Computed values

* LaHI2 [R3m]: r2SCAN+rVV10 monolayer EA 3.25 eV, layer thickness d (between outermost atomic centres) 4.36 Å, single-layer strain on separation from the parent crystal 0.0 %, basal spacing of the crystal 7.79 Å, closest atomic contact between neighboring layers 4.20 Å
* tetragonal AgBaFSe [P4/nmm, tetragonal], potassium substituting for barium: DD-RSH-CAM acceptor ionization energy (1-/0) 0.07 eV, (1-/0) level's depth below the conduction band minimum 2.94 eV
* monoclinic AsCa6PSb2 [P21/c, monoclinic], iron substituting for calcium, 4e (0.37, 0.05, 0.25): r2SCAN+rVV10 with HSE06 band edges number of unpaired electrons in the +2 charge state 4, number of unpaired electrons in the +1 charge state 5, number of unpaired electrons in the 0 charge state 4, number of unpaired electrons in the -1 charge state 3
* orthorhombic silver(III) oxide [Fdd2, orthorhombic], cobalt substituting for silver: r2SCAN with HSE06 band edges (remark: further charges may be stable) (0/1+) level relative to the valence band maximum 0.98 eV, donor ionization energy (0/1+) 0.77 eV
* AlAs [F-43m], N migration by the vacancy mechanism, zinc-blende, on As's site, paired with a vacancy of As, charge -1: r2SCAN ΔEm for 3D migration 2.31 eV, maximum E_saddle among steps that move the dopant 2.07 eV
* orthorhombic lanthanum gallate, magnesium substituting for lanthanum, in the growth regime where the defect forms most readily: r2SCAN with HSE06 band edges defect formation energy ΔHD,q (q = +1, EF = EV) 2.23 eV, defect formation energy ΔHD,q (q = -1, EF = EV) 3.96 eV
* Ba4CaS5 [R-3m]: r2SCAN+rVV10 E_hull 33 meV/atom, cohesive energy (E_coh) 5.07 eV per atom, density 4.08 g/cc
* zinc-blende gallium arsenide [F-43m, cubic], defect pair of sulfur substituting for arsenic and nitrogen substituting for arsenic: r2SCAN (remark: the host may rearrange around N_As–S_As(-1)) metastable acceptor ionization energy (1-/0) 1.00 eV
* cubic Co4CuGaS8 [F-43m, cubic], (110)-oriented surface, CuCo2GaS4-terminated, with 2 S beneath, from the bulk band edges: r2SCAN E_vac − E_VBM 5.65 eV
* monoclinic AsNiO2 [P2/c, monoclinic], (101)-oriented surface, O-terminated, with NiAs0.5 (out of NiAs) and O beneath and, on the other side, terminated by 0.5 As (out of NiAs), with O beneath: r2SCAN average surface energy 0.61 J m⁻², mean surface stress (fxx + fyy)/2 (tension positive) 1.1 N/m
* tetragonal germania [P42/mnm, tetragonal], zirconium hopping between interstitial positions, rutile, net charge +4: HSE06 (remark: In r2SCAN a form with the displaced host atom further from the guest, or the host further rearranged, lies up to 0.6 eV below the lowest compact form) ΔEm for 3D migration 2.03 eV
* Ni3Cu [Pm-3m], dilute Mo solute: r2SCAN (remark: it replaces Cu) solution energy E_sol at solute saturation -0.23 eV, misfit volume ΔV 3.8 Å³ per solute atom
* cubic Mg4N12P6S [I-43m, cubic], silicon substituting for nitrogen: r2SCAN with HSE06 band edges zero-phonon energy for hole capture at a centre of charge -1 4.07 eV, Franck–Condon relaxation energy on hole trapping by the -1 charge state 0.98 eV, mean phonon energy of the q → q + 1 hole-capture transition with q = -1 65 meV, classical NMP hole-capture barrier (initial charge state -1) 2.42 eV, PL peak position for radiative hole capture by the -1 charge state 3.08 eV, full width at half maximum of the emission band at 300 K for hole capture at charge -1 0.65 eV
* orthorhombic AgBaSScSe2 [Cmcm, orthorhombic], (011)-oriented surface, Ag-terminated, with SeS beneath, from the bulk band edges: HSE06 E_vac − E_VBM 5.35 eV
* orthorhombic Ba2GaInO5 [Imma, orthorhombic], indium-on-gallium antisite defect: r2SCAN with HSE06 band edges number of unpaired electrons in the +1 charge state 1, number of unpaired electrons in the 0 charge state 0.00
* CaAs [P-62m], (10-10) surface, ending in Ca over 2 As, Ca and Ca2As2: r2SCAN+rVV10 direction-averaged surface stress (tensile positive) -0.7 N/m
* SrMg3SiN4 [I41/a], Co on Mg's site, site 16f at 0.02 0.41 0.56, in the growth that favours it most: r2SCAN with HSE06 band edges defect formation energy ΔHD,q (q = -3, EF = EV) 11.80 eV
* tetragonal yttrium oxyfluoride, zirconium substituting for yttrium: r2SCAN with HSE06 band edges full width at half maximum of the emission band at 300 K for hole capture at charge 0 0.73 eV
* tetragonal CaFS2Sc [P4/nmm, tetragonal], (001)-oriented surface, S-terminated, with Sc beneath, from the bulk band edges: HSE06 EA 4.76 eV
* orthorhombic GdLa7O12 [I212121, orthorhombic], (011)-oriented surface, LaO2-terminated, with O, 2 La, O, LaO2 and La4O6 beneath, from the bulk band edges: r2SCAN EA 0.54 eV
* triclinic BrMoNdO4 [P-1, triclinic], interstitial hydrogen atom: HSE06 (remark: 4f levels left out) (0/1+) level relative to the valence band maximum 1.78 eV, donor ionization energy (0/1+) 1.28 eV
* β-lead tellurite, (100)-oriented surface, O-terminated, with O and Pb2Te2 beneath: r2SCAN E_surf 0.23 J m⁻²
* wurtzite aluminum nitride, defect pair of silicon substituting for aluminum and sulfur substituting for nitrogen: r2SCAN (remark: at or just beyond a band edge in HSE06) (2-/0) level relative to the valence band maximum 5.33 eV
* monoclinic IrO6PtSr2 [C2/m, monoclinic], (100)-oriented surface, Sr-terminated, with O beneath, from the bulk band edges: HSE06 (remark: The ionisation energy lies outside the usual range, so it may be wrong) EA 0.46 eV